spinel In$_2$CdSe$_4$ by DFT-PBEsol -> calculated density 5.926 g/cm^3, average nearest-neighbor distance 2.674 Å, lattice parameter a 11.38 Å, mean bond length between the In site and its 6 nearest neighbours 2.745 Å [experimental value: In2CdSe4 (tetragonal pseudocubic, P-42m): density = 5.54 g/cm³]
trigonal WTiS$_2$Te$_2$ (space group P3m1) by rVV10 -> calculated density 6.627 g/cm^3, average nearest-neighbor distance 2.566 Å, lattice parameter a 3.476 Å, lattice constant c 13.19 Å, mean bond length between the Ti site and its 6 nearest neighbours 2.625 Å
tetragonal Ba$_2$ZrNbO$_6$ (space group P4/mmm) by DFT-PBE -> calculated density 6.329 g/cm^3, average nearest-neighbor distance 2.243 Å, lattice parameter a 4.172 Å, lattice constant c 8.362 Å, mean bond length between the Nb site and its 6 nearest neighbours 2.071 Å
rhombohedral Li$_4$AgInSn$_2$ (space group R$\bar{3}$m) by DFT-PBEsol -> calculated density 5.729 g/cm^3, average nearest-neighbor distance 2.782 Å, lattice parameter a 4.639 Å, lattice constant c 22.76 Å, mean bond length between the Sn site and its 14 nearest neighbours 3.031 Å
Sn2SSe3 (space group P3m1) by PBE+D3(BJ) -> calculated density 5.652 g/cm^3, average nearest-neighbor distance 2.686 Å, lattice parameter a 3.797 Å, lattice constant c 11.91 Å, mean bond length between the Sn site and its 6 nearest neighbours 2.694 Å
Ag3Al3AuSb (space group Pmm2) by DFT-PBEsol -> calculated density 8.252 g/cm^3, average nearest-neighbor distance 2.690 Å, lattice parameter a 3.943 Å, b-axis length 8.539 Å, lattice constant c 4.323 Å, Al-site bond distance averaged over the first neighbor shell 2.932 Å
MgHgTe10 (space group C2/m) by DFT-PBEsol -> calculated density 6.559 g/cm^3, average nearest-neighbor distance 2.838 Å, lattice parameter a 10.88 Å, b-axis length 8.037 Å, lattice constant c 8.999 Å, conventional-cell β 105.1 °
trigonal KTlSnF$_6$ (space group P3m1) by DFT-PBE -> calculated density 4.986 g/cm^3, average nearest-neighbor distance 2.211 Å, lattice parameter a 6.108 Å, lattice constant c 4.908 Å, mean bond length between the K site and its 9 nearest neighbours 3.025 Å
rhombohedral Co$_3$Pt$_3$Fe$_2$ (space group R3m) by DFT-PBE -> calculated density 13.61 g/cm^3, average nearest-neighbor distance 2.559 Å, lattice parameter a 2.700 Å, lattice constant c 50.67 Å, mean bond length between the Fe site and its 12 nearest neighbours 2.619 Å
Pb2PNbO6 (space group Pmm2) by DFT-PBEsol -> calculated density 7.555 g/cm^3, average nearest-neighbor distance 1.947 Å, lattice parameter a 3.952 Å, b-axis length 8.122 Å, lattice constant c 4.343 Å, P-site bond distance averaged over the first neighbor shell 1.549 Å
monoclinic VSn$_2$NbTe$_8$ (space group P2/m) by PBE+D3(BJ) -> calculated density 6.963 g/cm^3, average nearest-neighbor distance 2.845 Å, lattice parameter a 6.718 Å, b-axis length 3.919 Å, lattice constant c 12.70 Å, conventional-cell β 90.59 °
hexagonal CuBSi (space group P6$_3$/mmc) by DFT-PBEsol -> calculated density 4.874 g/cm^3, average nearest-neighbor distance 2.184 Å, lattice parameter a 3.401 Å, lattice constant c 6.968 Å, mean bond length between the Cu site and its 12 nearest neighbours 2.625 Å
rhombohedral CuGaTe$_2$ (space group R$\bar{3}$m) by DFT-PBE -> calculated density 7.008 g/cm^3, average nearest-neighbor distance 2.812 Å, lattice parameter a 4.032 Å, lattice constant c 19.62 Å, mean bond length between the Ga site and its 6 nearest neighbours 2.915 Å [experimental value: CuGaTe2 (chalcopyrite, I-42d): density = 5.99 g/cm³]
hexagonal NbMoSe$_4$ (space group P$\bar{6}$m2) by PBE+D3(BJ) -> calculated density 6.850 g/cm^3, average nearest-neighbor distance 2.561 Å, lattice parameter a 3.349 Å, lattice constant c 12.59 Å, mean bond length between the Nb site and its 6 nearest neighbours 2.580 Å
orthorhombic TaVO$_4$ (space group Cmmm) by DFT-PBE -> calculated density 7.255 g/cm^3, average nearest-neighbor distance 2.003 Å, lattice parameter a 6.617 Å, b-axis length 6.743 Å, lattice constant c 3.035 Å, mean bond length between the V site and its 6 nearest neighbours 2.022 Å
wurtzite AlAs (space group P63mc) by DFT-PBEsol -> calculated density 3.692 g/cm^3, average nearest-neighbor distance 2.457 Å, lattice parameter a 4.008 Å, lattice constant c 6.588 Å, minimum distance from Al to any other atom 2.457 Å [experimental value: AlAs (cubic, F-43m): density = 3.76 g/cm³ (300 K)]
L12 ScPt$_3$ (space group Pm$\bar{3}$m) by DFT-PBEsol -> calculated density 16.95 g/cm^3, average nearest-neighbor distance 2.795 Å, lattice parameter a 3.953 Å, mean bond length between the Sc site and its 12 nearest neighbours 2.795 Å [experimental value: a = 3.958 Å (ordered Cu3Au type)]
Sc3GaN4 (space group P4/mmm) by DFT-PBEsol -> calculated density 4.993 g/cm^3, average nearest-neighbor distance 2.170 Å, lattice parameter a 3.136 Å, lattice constant c 8.816 Å, mean bond length between the Ga site and its 6 nearest neighbours 2.198 Å
Fe2Ni (space group Cmmm) by DFT-PBE -> calculated density 8.211 g/cm^3, average nearest-neighbor distance 2.494 Å, lattice parameter a 3.491 Å, b-axis length 10.95 Å, lattice constant c 3.606 Å
PbZnSSe (space group P-6m2) by rev-vdW-DF2 -> calculated density 5.158 g/cm^3, average nearest-neighbor distance 2.522 Å, lattice parameter a 4.663 Å, lattice constant c 13.12 Å, mean bond length between the Zn site and its 4 nearest neighbours 2.613 Å
IrCoNi6Si8 (space group Pm) by DFT-PBEsol -> calculated density 7.098 g/cm^3, average nearest-neighbor distance 2.278 Å, lattice parameter a 5.151 Å, b-axis length 3.315 Å, lattice constant c 11.34 Å, conventional-cell β 90.11 °
Li3Os3PdO8 (space group R-3m) by DFT (r2SCAN) -> calculated density 8.858 g/cm^3, average nearest-neighbor distance 2.091 Å, lattice parameter a 6.091 Å, lattice constant c 14.46 Å, mean bond length between the Os site and its 6 nearest neighbours 2.083 Å
wurtzite InSb (space group P6$_3$mc) by DFT-PBEsol (remark: doubtful) -> calculated density 5.670 g/cm^3 [experimental value: InSb (cubic, F-43m): density = 5.775 g/cm³ (300 K)]
tetragonal Au$_4$WO$_4$ (space group I4/mmm) by DFT (LDA) -> calculated density 12.85 g/cm^3, average nearest-neighbor distance 2.015 Å, lattice parameter a 6.750 Å, lattice constant c 5.873 Å, mean bond length between the Au site and its 6 nearest neighbours 2.548 Å